1. BiLiB2O5 [C2/c, No. 15]: r2SCAN meta-GGA electron effective mass along a direction 10° from [101] 0.50 mₑ, me* along [10−1] 0.86 mₑ, electron effective mass along b 4.2 mₑ
2. potassium strontium neptunium bromide K2SrNpBr8 [P2/m, No. 10]: r2SCAN+rVV10 electron effective mass along b 7.9 mₑ, electron effective mass along a direction 13° from [101] 44 mₑ